Computed values

According to LDA, MgCd$_{4}$ZnSe$_{5}$S (Pm, #6) has a density of 5.259 g/cc, an average nearest-neighbor distance ⟨d$_{NN}$⟩ of 2.496 Å, an a-axis lattice constant of 7.187 Å, a b-axis length of 4.155 Å, a cell length c of 10.22 Å and a conventional unit-cell parameter β of 90.23 °.